Relaxed structures from a DFT study of O on C's site next to Sc on Si's site in SiC (P63mc); 4H polytype, on the C site with 4 Si at 1.88 to 1.90 Å and the Si site with 4 C at 1.88 to 1.89 Å

They can include metastable forms, forms that only their symmetry keeps from distorting, and reference structures, such as a clean host or a free molecule. Many lattices were held, and may come from another functional. Learned potentials proposed many of the starting structures, and made any amorphous part.

A supercell with the defect (79 C, 1 O, 1 Sc and 79 Si atoms, charge -1), relaxed in r2SCAN:
160
Lattice="-6.1558 10.6622 0 7.6948 -2.6655 -10.0772 -12.3116 -5.3311 0" pbc="T T T"
Si -1.537 -2.664 -10.073
Si 1.546 -2.678 -10.071
Si -0.005 0.013 -10.07
Si 1.571 2.664 -10.072
Si 0.027 5.345 -10.068
Si -1.388 2.691 -9.946
Si -2.98 5.442 -9.949
C -6.156 -5.328 -8.199
C -3.074 -5.33 -8.197
C -7.69 -2.664 -8.194
C -4.612 -2.661 -8.196
C -1.534 -2.662 -8.187
C 1.538 -2.664 -8.184
C 4.618 -2.662 -8.193
C -9.228 0.002 -8.194
C -6.149 0.007 -8.206
C -3.074 0.004 -8.188
C 0 0.001 -8.182
C 3.07 0.003 -8.2
C -10.771 2.665 -8.193
C -7.685 2.667 -8.205
C 1.552 2.664 -8.18
C -6.152 5.333 -8.189
C 0.006 5.333 -8.181
C -1.483 2.648 -8.098
C -4.583 2.685 -8.112
C -3.065 5.384 -8.102
Si -4.614 -6.218 -7.569
Si -3.075 -3.553 -7.565
Si -0.003 -3.559 -7.555
Si -6.151 -3.549 -7.568
Si -7.682 -0.879 -7.569
Si -4.616 -0.878 -7.567
Si -1.545 -0.887 -7.554
Si 1.533 -0.89 -7.561
Si 4.609 -0.888 -7.58
Si -9.22 1.782 -7.568
Si -6.118 1.798 -7.58
Si 3.089 1.779 -7.558
Si -7.687 4.437 -7.567
Si 1.549 4.444 -7.553
Si 0.003 7.114 -7.556
Si -3.083 1.786 -7.54
Si 0.032 1.762 -7.508
Si -4.614 4.433 -7.541
Si -1.526 4.449 -7.514
Si -3.08 7.14 -7.516
C -7.725 -6.233 -5.712
C -9.232 -3.557 -5.666
C -6.159 -3.557 -5.681
C -3.079 -3.554 -5.675
C -10.772 -0.89 -5.658
C -7.695 -0.887 -5.675
C -4.622 -0.883 -5.676
C -1.544 -0.891 -5.657
C 1.523 -0.894 -5.67
C -12.316 1.778 -5.664
C -9.232 1.775 -5.675
C -6.163 1.772 -5.66
C -10.779 4.44 -5.681
C -7.695 4.437 -5.675
C -6.162 7.107 -5.659
C -3.065 1.77 -5.637
C 0.016 1.77 -5.628
C -1.536 4.445 -5.632
C -4.62 4.455 -5.64
C -3.088 7.118 -5.641
Si -6.189 -5.349 -5.084
Si -7.689 -2.662 -5.052
Si -4.618 -2.667 -5.052
Si 3.065 -0.01 -5.058
Si -10.767 2.667 -5.052
Si -9.238 5.332 -5.051
Si -10.761 -2.667 -5.025
Si -1.546 -2.67 -5.038
Si -12.307 0.005 -5.027
Si -9.228 0.002 -5.044
Si -6.157 0 -5.041
Si -3.084 -0.004 -5.035
Si -0.005 -0.008 -5.027
Si -7.695 2.664 -5.042
Si -4.619 2.663 -5.046
Si -1.534 2.66 -5.022
Si -6.162 5.328 -5.036
Si -3.085 5.335 -5.025
Si -4.629 7.998 -5.031
Si -1.55 8 -5.047
C -9.271 -5.346 -3.181
C -7.693 -2.659 -3.172
C -4.619 -2.666 -3.185
C -9.232 0 -3.155
C -13.877 2.642 -3.173
C -10.764 2.663 -3.172
C -12.419 5.267 -3.249
C -9.237 5.33 -3.182
C -10.768 -2.666 -3.141
C -12.309 0.003 -3.142
C -6.161 -0.013 -3.142
C -3.088 -0.01 -3.144
C -0.015 -0.008 -3.144
C -7.706 2.667 -3.143
C -4.624 2.659 -3.148
C -1.538 2.663 -3.137
C -6.168 5.327 -3.145
C -3.087 5.322 -3.142
C -7.704 7.99 -3.142
C -4.632 7.99 -3.147
Si -7.75 -4.44 -2.556
Si -12.333 3.503 -2.553
Si -10.876 6.163 -2.641
Si -10.785 -4.45 -2.518
Si -12.307 -1.776 -2.514
Si -9.224 -1.775 -2.516
Si -6.139 -1.806 -2.52
Si -3.095 -1.791 -2.524
Si -13.86 0.88 -2.515
Si -10.765 0.894 -2.517
Si -7.696 0.887 -2.522
Si -4.625 0.88 -2.522
Si -1.549 0.883 -2.517
Si -15.397 3.549 -2.529
Si -3.086 3.546 -2.518
Si -9.247 3.581 -2.52
Si -6.164 3.551 -2.522
Si -7.713 6.209 -2.522
Si -4.625 6.214 -2.518
Si -6.165 8.879 -2.514
C -12.312 3.368 -0.715
C -14.01 6.308 -0.718
C -10.801 -4.446 -0.626
C -12.306 -1.773 -0.624
C -9.23 -1.751 -0.623
C -6.11 -1.838 -0.608
C -13.865 0.862 -0.625
C -10.747 0.878 -0.623
C -7.691 0.891 -0.622
C -4.62 0.882 -0.624
C -1.541 0.898 -0.624
C -3.086 3.543 -0.625
C -15.389 3.552 -0.638
C -9.26 3.622 -0.607
C -6.159 3.557 -0.625
C -7.646 6.231 -0.616
C -4.605 6.219 -0.624
C -9.199 8.916 -0.621
C -6.146 8.89 -0.621
Sc -12.126 5.436 -0.311
Si -13.847 -2.659 -0.006
Si -10.766 -2.666 -0.008
Si -7.712 -2.676 -0.006
Si -12.306 0.006 -0.007
Si -3.068 0.022 -0.001
Si -0.006 0.006 -0.001
Si -16.917 2.669 -0.005
Si -13.843 2.653 -0.023
Si -10.789 2.655 -0.005
Si -4.625 2.661 -0.005
Si -15.394 5.34 -0.023
Si -3.075 5.319 -0.003
O -10.316 6.478 -0.029
